compound & case & method & remark & energy barrier for the surface reaction from the adsorbed initial state [eV] \\
\hline
dissociation of adsorbed RhCl(PF₃)₂ to adsorbed RhCl(PF₃) and PF₃ on the Rh(211) surface with CO preadsorbed at a coverage of 7.3 nm⁻² & 1.78 nm² cell & r2SCAN+rVV10//rev-vdW-DF2 & the same calculation in rev-vdW-DF2 missed its lab check on clean surfaces' barriers; it may split as it lands; the slab's lower magnetic state isn't used & 0.08 \\